Calculated properties

At the r²SCAN-D4//ωB97X-D3(BJ) level, the gas-phase reaction Ru(C2H5)Cp(CO)2 + SiH3OH → Ru(OSiH3)Cp(CO)2 + C2H6 (second reactant: a molecular model of a lone silanol, in its smallest model; surface modeled: silica) (remark: not checked against measurements) shows a ΔH_rxn at 298 K of -6.6 kJ/mol.
According to PBE0-D3(BJ), the gas-phase reaction GaMe2(O2CH) → GaHMe2 + CO2 (remark: not checked against measurements) has an enthalpy of reaction at 298 K of 112.8 kJ/mol and a reaction entropy change at 298 K, 1 bar of 153 J/(mol K).
At the ωB97M(2)//PBE0-D3(BJ) level, the gas-phase reaction Ir(acac)(cod) + H2 → IrH(cod) + Hacac (acac: acetylacetonato, cod: 1,5-cyclooctadiene) (remark: not checked against measurements) shows an enthalpy of reaction at 298 K of 207.4 kJ/mol.
According to r²SCAN-D4//PBE0-D3(BJ), the gas-phase reaction AlMe2Cl + NH3 → AlMeCl(NH2) + CH4 (remark: not checked against measurements) has an enthalpy of reaction at 298 K of -97.8 kJ/mol.
According to ωB97M(2)//PBE0-D3(BJ), the gas-phase reaction Al(N(CH3)2)2(CH3) → Al(N(CH3)2)(CH3) + N(CH3)2 (remark: not checked against measurements) has an enthalpy of reaction at 298 K of 387.1 kJ/mol.
According to rev-vdW-DF2//PBE0-D3(BJ), the gas-phase reaction Al(C2H5)2(EtCp) → Al(cyclo[C(CH2)CHCHCHCH])(C2H5)2 + CH3 (remark: not checked against measurements) has an enthalpy of reaction at 298 K of 293.0 kJ/mol.
According to CCSD(T)//PBE0-D3(BJ), the gas-phase reaction SiHCl3 + H2O → SiCl3(OH) + H2 has an enthalpy of reaction at 298 K of -95.0 kJ/mol.
According to r²SCAN-D4//PBE0-D3(BJ), the gas-phase reaction CH2CHNH2 → C2H2 + NH3 (remark: not checked against measurements) has an enthalpy of reaction at 298 K of 156.3 kJ/mol.
At the CCSD(T)//PBE0-D3(BJ) level, the gas-phase reaction CH2CHCHCCH2 → CH2CCHCCH + H2 (remark: not checked against measurements) shows an enthalpy of reaction at 298 K of 183.3 kJ/mol.
At the r²SCAN+rVV10//PBE0-D3(BJ) level, the gas-phase reaction Al(iPr-amd)(C2H5)2 → Al(iPr-amd)(C2H5) + C2H5 (iPr-amd: N,N'-diisopropylacetamidinate) (remark: not checked against measurements) shows an enthalpy of reaction at 298 K of 302.7 kJ/mol.
According to ωB97M-V//ωB97X-D3(BJ), the gas-phase reaction Al(CH3)3 + SiH3NHSiH3 → Al(N(SiH3)2)(CH3)2 + CH4 (second reactant: a molecular model of an imide bridge; surface modeled: silicon nitride) (remark: not checked against measurements) has a ΔH_rxn at 298 K of -115.7 kJ/mol, a reaction Gibbs energy ΔrG at 100 °C and 1 bar of -101.7 kJ/mol, a reaction Gibbs energy ΔrG at 200 °C and 1 bar of -98.3 kJ/mol, a reaction Gibbs energy ΔrG at 300 °C and 1 bar of -94.9 kJ/mol and a reaction Gibbs energy ΔrG at 400 °C and 1 bar of -91.6 kJ/mol.
At the RPBE//PBE0-D3(BJ) level, the gas-phase reaction HCOOH → HCO + OH (remark: not checked against measurements) shows an enthalpy of reaction at 298 K of 431.1 kJ/mol.
According to PBE0-D3(BJ), the gas-phase reaction Cu(OiPr) → CuH + Me2CO (remark: not checked against measurements) has an enthalpy of reaction at 298 K of 43.2 kJ/mol and a reaction entropy change at 298 K, 1 bar of 153 J/(mol K).
At the PBE0-D3(BJ)//ωB97X-D3(BJ) level, the protonolysis reaction TiI4(g) + N2H4(g) → Ti(NH2NH)I3(g) + HI(g) (remark: the same calculation in ωB97M-V missed its lab check on transition metals' reaction enthalpies) shows a ΔH_rxn at 298 K of -7.9 kJ/mol.
According to PBE0-D3(BJ), the gas-phase reaction SiH3Br → SiH3 + Br (remark: not checked against measurements) has an enthalpy of reaction at 298 K of 376.2 kJ/mol and a ΔS at 298 K and 1 bar of 129 J/(mol K).
According to ωB97M-V//PBE0-D3(BJ), the gas-phase reaction CH3C(CH3)C(CH3)CH3 → dmbd + H2 (dmbd: 2,3-dimethylbutadiene) (remark: not checked against measurements) has an enthalpy of reaction at 298 K of 116.6 kJ/mol.
According to CCSD(T)//ωB97X-D3(BJ), the gas-phase ligand exchange MoO2F2 + Al(CH3)2Cl → MoO2ClF + Al(CH3)2F (remark: not checked against measurements) has a ΔH_rxn at 298 K of -32.2 kJ/mol.
At the ωB97M-V//PBE0-D3(BJ) in PySCF level, the gas-phase reaction CH3N(CH3)CH2CHNCH3 → CH3NCHCH2 + N(CH3)2 (remark: not checked against measurements) shows an enthalpy of reaction at 298 K of 279.0 kJ/mol.
At the CCSD(T)//PBE0-D3(BJ) level, the gas-phase reaction RuO3 → RuO2 + O (remark: not checked against measurements) shows an enthalpy of reaction at 298 K of 438.5 kJ/mol.
At the PBE0-D3(BJ)//ωB97X-D3(BJ) level, the formation of Sn(N(CH3)2)Cl3 and SiH3Cl from SnCl4 and SiH3N(CH3)2 by gas-phase ligand exchange (remark: not checked against measurements) shows a ΔH_rxn at 298 K of 21.1 kJ/mol.
According to r²SCAN-D4//ωB97X-D3(BJ), the gas-phase insertion SnCl4 + SiCl2 → Sn(SiCl3)Cl3 has a ΔH_rxn at 298 K of -197.9 kJ/mol.
According to ωB97M(2)//PBE0-D3(BJ), the gas-phase reaction AsH2(NEt2) → AsH3 + EtN=CHMe (remark: not checked against measurements) has an enthalpy of reaction at 298 K of 39.6 kJ/mol.
According to r²SCAN-D4//PBE0-D3(BJ), the gas-phase reaction Ni(EtCp)2 + H2 → Ni(EtCp)H + EtCpH (remark: not checked against measurements) has an enthalpy of reaction at 298 K of 163.4 kJ/mol.
At the ωB97M(2)//PBE0-D3(BJ) level, the gas-phase reaction Zr(NHtBu)4 → Zr(NH2)(NHtBu)3 + Me2C=CH2 (remark: not checked against measurements) shows an enthalpy of reaction at 298 K of 71.2 kJ/mol.